WC run on L21 YAg2In finished: DOS within ~0.2 eV of E_F = 0.345 states/eV per atom, average Fermi velocity = 7.292 10⁵ m/s
DFT (r2SCAN) run on CrB-type NbB, [010]–[001] shear strain: +1.12% finished: DOS within ~0.2 eV of E_F = 0.227 states/eV per atom, average Fermi velocity = 6.088 10⁵ m/s, intraband plasma frequency ω_p (isotropic average) = 4.896 eV, ρ_0λ averaged over transport directions = 14.25 10⁻¹⁶ Ω m², energy relative to the unstrained structure = 0.876 meV/atom, shear component of the stress tensor = 2.209 GPa
rev-vdW-DF2 run on TiN (titanium nitride) finished: DOS within ~0.2 eV of E_F = 0.423 states/eV per atom, average Fermi velocity = 7.007 10⁵ m/s, intraband plasma frequency ω_p (isotropic average) = 7.676 eV, ρ_0λ averaged over transport directions = 6.019 10⁻¹⁶ Ω m²; vs measured: plasma energy 7 eV
DFT (PBE) run on Nb-Ir-Cu compound Nb2IrCu (space group Pmm2), lattice parameters set to Mo2IrCu values finished: DOS within ~0.2 eV of E_F = 0.769 states/eV per atom, average Fermi velocity = 3.688 10⁵ m/s
DFT (PBE) run on Pt-Ag-Cu compound PtAgCu2 (space group I-4m2) finished: DOS within ~0.2 eV of E_F = 0.346 states/eV per atom, average Fermi velocity = 7.542 10⁵ m/s
LDA (VWN) run on Mo-Pd compound MoPd3 (space group I4/mmm) finished: DOS within ~0.2 eV of E_F = 0.758 states/eV per atom, average Fermi velocity = 3.759 10⁵ m/s
LDA (VWN) run on Zr-Ni compound Zr2Ni (space group I4/mcm), under an applied pressure of 3 GPa finished: DOS within ~0.2 eV of E_F = 1.001 states/eV per atom
DFT (PBEsol) run on rutile OsO2 finished: DOS within ~0.2 eV of E_F = 0.533 states/eV per atom, isotropic shear modulus μ (Hill approximation) = 94.75 GPa, modulus of elasticity (Hill average) = 258.3 GPa, elastic stiffness constant C11 = 332.9 GPa, elastic stiffness constant C12 = 298.9 GPa, elastic stiffness constant C13 = 240.1 GPa